With rev-vdW-DF2, we obtain for atomic O adsorbed on Ir(211) precovered with 5.5 O per nm² (1.82 nm² cell) (remark: the search may have missed a lower arrangement of the layer) a q<sub>Bader</sub>(ads) of -0.68 e, a change in work function due to adsorption of 0.14 eV and an ω<sub>max</sub> of the adsorbate (harmonic) of 593 cm^-1.